[PBE0-D3(BJ)] gas-phase reaction Sr(dmp)2 → Sr(dmp) + dmp, dmp: 3-dimethylaminopropyl: d(Sr-C) to the leaving ligand in the reactant = 2.581 Å, d(Sr-N) to the leaving ligand in the reactant = 2.701 Å, cumulative Wiberg-Mayer bond order of the leaving ligand to the remaining fragment = 0.45, sum of Bader atomic charges over the leaving ligand in the reactant = -0.74 e, vertical electronic dissociation energy (unrelaxed fragments) = 291 kJ/mol